Computed values

1. Cs3SnF5 (Cm, No. 8): HSE06 calculated VBM–CBM gap 5.11 eV
2. BaAs2P (C2/m): r2SCAN+rVV10 magnetization M 0.00 Bohr magnetons per atom
3. MgCu2Be3 (P6/mmm, No. 191): r2SCAN bulk modulus B0 113 GPa
4. Ni2CoCl6 (P-31m, No. 162): PBE magnetization M 0.00 Bohr magnetons per atom